amorphous phase of In-Ga-Zn-O with 4:2:3 cation stoichiometry, In atom (bonded to 6 O; 3.51 Å from the defect) at an O vacancy holding one H (charge +1; as H on metal; the missing O was bonded to 1 In, 1 Ga and 2 Zn; nearest metals Zn at 1.8 Å, Zn at 2.1 Å, In at 2.5 Å, Ga at 2.9 Å and Zn at 3.4 Å) / DFT (r2SCAN) (remark: such values missed their lab check, which had only other elements; a learned potential made the glass) / ¹¹⁵In quadrupolar coupling constant C_Q: 170 MHz / EFG asymmetry parameter η: 0.56
the gas-phase reaction SnFCl3 → SnCl3 + F / a collision-limit estimate on ωB97M(2)//PBE0-D3(BJ) (remark: not checked against measurements) / upper bound on log10(k∞/s⁻¹) at 200 °C: -32.9 / upper bound on log10(k∞/s⁻¹) at 300 °C: -24.2 / upper bound on log10(k∞/s⁻¹) at 400 °C: -18.1
amorphous InGaZnO4, H atom (neighbours Zn at 1.66 Å (which has 4 O); nearest O at 1.96 and 2.36 Å) with the most spin in its sphere at interstitial H (charge 0; as H on metal; nearest metals Zn at 1.7 Å, Ga at 2.4 Å, In at 2.7 Å, Zn at 2.8 Å and Ga at 2.9 Å) / HSE06 on r2SCAN geometries (remark: a learned potential made the glass; the structure isn't a minimum in HSE06; this form is never the stable one in HSE06) / ¹H a_iso: 883 MHz / ¹H hyperfine interaction along the principal axis of weakest coupling: 881 MHz / principal hyperfine parameter A_ii of ¹H (second largest in magnitude): 882 MHz / ¹H hyperfine coupling tensor principal component (largest in magnitude): 886 MHz
monoclinic HfO2 in P21/c, interstitial C, in its lowest form at each charge / hybrid DFT (HSE06) (remark: the supercell may bias an open shell's anisotropy; not checked against measurements) / P_min (q = +1, E_F at VBM), lowest principal value of the elastic dipole tensor P_ij (P > 0 for expansion): 1.2 eV / intermediate principal double-force moment of the defect (elastic dipole, positive = expansive), charge +1, Fermi level at the top of the valence band: 6.1 eV / P_max(q = +1, E_F = E_VBM), largest eigenvalue of the elastic dipole tensor (positive = expansion): 11.2 eV